Simulation summary

Compound  Symmetry  Method  Mean atomic volume [Å^3/atom]
Na2TlPSe4  I-42m  DFT-PBEsol  27.2